Formula & Space group & System & Functional & Result & observed \\
\hline
In$_5$Ga$_3$P$_4$As$_4$ & Cm & (010) biaxial strain, ε = +0.5% & GGA-PBEsol & calculated smallest direct gap 0.151 eV & - \\
NaICl$_2$ & P6$_3$/mmc & - & r2SCAN meta-GGA & hole mass (harmonic mean over directions) 1.218 m_e & - \\
TiZr$_2$C$_2$ & Immm & - & SevenNet-0 (machine-learned potential) & volume 14.7 Å³ per atom & - \\
Ti$_5$Ir & P4/mmm & - & HSE06 hybrid DFT & formation energy -0.36 eV per atom & - \\
nickel trifluoride & Pm$\bar{3}$m & - & r2SCAN meta-GGA & elastic constant C44 34.87 GPa; Poisson's ratio (Hill average) 0.281; longitudinal speed of sound in a polycrystal 7.264 km/s; transverse speed of sound in a polycrystal 4.012 km/s; elastic Debye temperature 571.0 K & - \\
HgO & F-43m & - & DFT-LDA & formation energy -0.41 eV per atom & HgO (yellow, Pnma): formation enthalpy = -90 kJ/mol (298 K) \\
87R-silicon carbide & - & -0.75% [1$\bar{1}$00] uniaxial strain & HSE06 hybrid DFT & calculated band gap 2.79 eV & unstrained SiC (2H): band gap = 3.33 eV (low temperature) \\
Na2Hg2CaBi2 & R-3m & -2% biaxial strain in the (0001) plane & r2SCAN meta-GGA & lattice constant a 5.121 Å; lattice constant c 27.18 Å; density 7.304 g/cm³; mean distance to the nearest neighbour 3.155 Å; shortest distance from Bi to its first shell of neighbours 3.067 Å; longest distance from Bi to its first shell of neighbours 3.646 Å & - \\